When a N vacancy defect in β-Si₃N₄ (charge -3, on the N site with 3 Si at 1.73 to 1.74 Å, atom: Si with 3 N at 1.82 to 1.97 Å and 2 Si at 2.44 Å, 1.3 Å from the defect) is calculated with PBEsol ΔSCF on r²SCAN geometries (remark: such values missed their lab check; the frozen core may make Si's shifts 10 to 20% too large), the Si 2p core-level shift (CLS) referenced to the ideal bulk crystal is -3.57 eV.